Ta1 W1 (Cmmm)
functional: DFT-PBEsol
lattice constant a: 3.207 Å
lattice constant b: 4.577 Å
lattice constant c: 4.502 Å
density: 18.33 g/cm³
mean distance to the nearest neighbour: 2.764 Å
shortest distance between two atoms: 2.764 Å

bcc Ta, scandium at a substitutional site, 1 in 32
functional: DFT (r2SCAN)
lattice constant a: 3.316 Å
mean distance from the doped site to its 8 nearest neighbours: 2.929 Å
change in volume per atom: 0.676 %